Calculated properties

AgCuHgGeTe4 (#82), neutral antisite Te on the Ge sublattice, relative to the pure elements, supercell of 32 atoms / r2SCAN / E_f: 1.46 eV
Ga2Al2N3P (#35), neutral antisite Al on the Ga sublattice, relative to the pure elements, supercell of 32 atoms / r2SCAN / E_f: -1.38 eV
Ti5Ge2Sb (#140), neutral Ti interstitial, relative to the pure elements, supercell of 32 atoms / r2SCAN+D3(BJ)-ATM / E_f: 3.29 eV
Sc3RuAl2 (P4/mmm), neutral Sc-on-Ru antisite, 24-atom cell, from the pure elements / r2SCAN+SOC / E_f: 2.42 eV
ScBiO3 (#2), neutral missing O atom (next to 1 Bi and 1 Sc), relative to the pure elements, supercell of 30 atoms / r2SCAN / E_f: 3.66 eV
CrNi3 (#123), neutral missing Ni atom (next to 12 Ni), 36-atom cell, Cr-rich growth conditions / HSE06 (remark: doubtful: it includes the strain energy of another functional's geometry) / E_f: 2.33 eV
TaSnSe2 (#194), neutral B at an interstitial site, relative to the pure elements, supercell of 32 atoms / optB86b-vdW (remark: doubtful: it includes the strain energy of another functional's geometry) / E_f: 2.21 eV
ordered CdS0.5Te0.5 (#160), neutral antisite Cd on the Te sublattice (site 2 of 4), relative to the pure elements, supercell of 48 atoms / r2SCAN (remark: doubtful) / E_f: 3.11 eV